crystal & space group & theory & plasma frequency [eV] & rms Fermi velocity [×10⁵ m/s] & resistivity times mean free path [×10⁻¹⁶ Ω m²] & lowest plasma frequency [eV] & highest plasma frequency [eV] & resistivity times mean free path along best axis [×10⁻¹⁶ Ω m²] \\
\hline
PdV2Se2S4 & C2/m & r²SCAN+rVV10 & 2.12 & 3.97 & 46.6 & 0.59 & 3.35 & 20.5 \\
La4P2SeCl & P2/m, No. 10 & r²SCAN+rVV10 & 3.47 & 5.52 & 23.7 & 2.74 & 3.81 & 20.1 \\
NbAl2 & Cmcm, No. 63 & r2SCAN & 4.07 & 5.91 & 18.7 & 3.27 & 5.26 & 11.3 \\
Ca2FePt3Si4 & P-4m2, No. 115 & r2SCAN & 2.27 & 3.00 & 31.5 & 1.38 & 2.61 & 24.7 \\
TiW2 & I4/mmm, No. 139 & r2SCAN & 6.05 & 4.81 & 7.09 & 4.20 & 6.78 & 5.71 \\
Sc8C3NS4 & R-3m, No. 166 & r2SCAN & 3.15 & 6.18 & 30.9 & 2.88 & 3.28 & 29.1 \\
NaSr2 & I4/mmm & r2SCAN & 3.72 & 6.05 & 22.5 & 3.67 & 3.81 & 21.9 \\
Sc3ZrCu4 & P4/mmm, No. 123 & r2SCAN & 4.40 & 4.50 & 12.1 & 3.89 & 4.63 & 10.7 \\
Li2TaO3 & Immm, No. 71 & r2SCAN & 4.05 & 5.54 & 17.9 & 0.85 & 5.99 & 9.41 \\
La8Bi3As3 & C2 & r²SCAN+rVV10 & 1.52 & 1.87 & 43.1 & 1.33 & 1.81 & 31.5 \\
Pd5PtAg4 & P4/mmm, No. 123 & r2SCAN & 5.90 & 6.24 & 10.3 & 4.88 & 6.35 & 8.60 \\
La3IrAl3Sn2 & P-62m, No. 189 & r2SCAN & 2.58 & 4.82 & 36.3 & 2.40 & 2.89 & 26.1 \\